First-principles data

Formula; Case; Functional; Remark; Shift of the valence band edge on doping (aligned at the host's cores) [eV]; Spectral weight kept by the valence band edge [%]; Share of the valence band edge on Si [%]; Shift of the conduction band edge on doping (aligned at the host's cores) [eV]; Spectral weight kept by the conduction band edge [%]; Share of the conduction band edge on Si [%]
Si-doped GaAlAs₂ (P-4m2, 1.4×10²¹ cm⁻³, 6.25% of As sites substituted); ordered alloy, periodic dopants in charge state q = 0, undoped lattice parameters from r2SCAN, w/o SOC; LAK on r²SCAN geometries; not checked against measurements; 0.215; 91; 8.8; 0.118; 98; 1.7